DFT results

HSE gives the Sc_Hf-Al_Hf complex in HfO2 in Pca21, orthorhombic (charge -1, spin 1/2, about C1 symmetry, nucleus: Al with 6 O at 1.91 to 2.03 Å, part of the defect, 1.91 Å from the atom with the most spin) (remark: this charge is never the stable one; the electron may be partly the host's own; the isotropic part lacks core polarization) a principal ²⁷Al hyperfine coupling of smallest magnitude of -27.8 MHz, a principal ²⁷Al hyperfine coupling of second-largest magnitude of -30.9 MHz and a largest-magnitude principal component of A(²⁷Al) of -31.2 MHz.